Calculated properties

We ran r²SCAN on a Ga atom (bonded to 5 O at 1.87 to 2.01 Å) (the lower in coupling of 2 such) in Ga2O3 in the amorphous phase (non-defective cell, melt-quench realization 2) (remark: such values missed their lab check; a learned potential made the glass) and found that its NQCC C_Q for Ga-71 is 20.0 MHz and its asymmetry parameter η of the electric field gradient tensor is 0.23.
We ran r2SCAN with semicore states on a Ga atom (bonded to 4 O at 1.82 to 1.88 Å) in amorphous In-Ga-Zn oxide (In:Ga:Zn = 1:3:2) (defect-free, quenched sample 5) (remark: such values missed their lab check; a learned potential made the glass) and found that its NQCC C_Q for Ga-71 is 8.7 MHz.